gas-phase reaction Br2 → 2 Br by a collision-limit estimate on ωB97M(2)//PBE0-D3(BJ) with Lindemann falloff (remark: not checked against measurements) -> log10 of the upper limit to the rate constant in s⁻¹ at 300 °C in 100 Pa of N2 -9.6
gas-phase reaction CH2CHC(O)CHCHCCH → CHCCHCHCO + CH2CH by a collision-limit estimate on r2SCAN-D4//PBE0-D3(BJ) with Lindemann falloff (remark: not checked against measurements) -> log10 of the upper limit to the rate constant in s⁻¹ at 300 °C in 100 Pa of N2 -9.6
gas-phase reaction BH2N(C(CH3)(NCH3))(CH3) → BHN(C(CH3)(NCH3))(CH3) + H by a collision-limit estimate on CCSD(T)//PBE0-D3(BJ) with Lindemann falloff (remark: not checked against measurements) -> log10 of the upper limit to the rate constant in s⁻¹ at 300 °C in 100 Pa of N2 -15.9
gas-phase reaction Ti(N(CH3)2)3Cp → Ti(N(CH3)2)2Cp + N(CH3)2 by a collision-limit estimate on ωB97M(2)//PBE0-D3(BJ) with Lindemann falloff (remark: not checked against measurements) -> log10 of the upper limit to the rate constant in s⁻¹ at 300 °C in 100 Pa of N2 -6.2
gas-phase reaction CH3CH(CH3)CH2CH(CH3)CH3 → CH3CH(CH3)CH2CHCH3 + CH3 by a collision-limit estimate on CCSD(T)//PBE0-D3(BJ) with Lindemann falloff (remark: not checked against measurements) -> log10 of the upper limit to the rate constant in s⁻¹ at 300 °C in 100 Pa of N2 -13.1
gas-phase reaction MoOCl3 → MoOCl2 + Cl by a collision-limit estimate on r2SCAN-D4//PBE0-D3(BJ) with Lindemann falloff (remark: not checked against measurements) -> log10 of the upper limit to the rate constant in s⁻¹ at 300 °C in 100 Pa of N2 -15.8
gas-phase reaction CoCp2 → CoCp + Cp by a collision-limit estimate on PBE0-D3(BJ) with Lindemann falloff (remark: not checked against measurements; a ground state's spin is unsure) -> log10 of the upper limit to the rate constant in s⁻¹ at 300 °C in 100 Pa of N2 -11.4
gas-phase reaction Ir(acac)(cod) → Ir(CH3)(cod) + CH3C(O)CHCO, acac: acetylacetonate, cod: 1,5-cyclooctadiene by transition-state theory on PBE0-D3(BJ) with Lindemann falloff (remark: the same calculation in ωB97M-V missed its lab check on main-group rates; the saddle lies below the separated products; a bond opens before this saddle, over an unknown barrier) -> log10 of the upper limit to the rate constant in s⁻¹ at 300 °C in 100 Pa of N2 -7.1